Calculated properties

r²SCAN predicts that hexagonal ordered Hf<sub>0.25</sub>Ti<sub>0.25</sub>Zr<sub>0.5</sub>N in P-6m2 (2 + 2 superlattice) (remark: doubtful: it includes the strain energy of another functional's geometry) has an E<sub>f</sub> of -1.89 eV per atom.